Calculated properties

A random alloy of Sb2S0.75Se2.25 (space group Pnma) was studied in r²SCAN+rVV10, where its average first-neighbour Sb–S interatomic distance equals 2.58 Å and its average first-neighbour Sb–Se interatomic distance equals 2.70 Å. H(i) in calcite-type indium orthoborate (space group R-3c) was studied in r²SCAN with HSE06 band edges, where its trap level Et − Ev (-/+) equals 4.01 eV and its trap depth Ec − Et (-/+) equals 0.69 eV. Li on Zn's site in Mg2CdZnSe4 (space group I-42m) (in the growth that favours it most) was studied in r²SCAN+rVV10 with HSE06 band edges, where its ΔEf(q = +1) with the Fermi energy at the VBM equals 1.02 eV, its ΔEf(q = 0) with the Fermi energy at the VBM equals 1.05 eV and its ΔEf(q = -1) with the Fermi energy at the VBM equals 1.66 eV. Within r2SCAN, monoclinic AlCuSTe (010) (space group Cc) (top layer Al, then TeS) is found to have an E_surf of 0.47 J/m².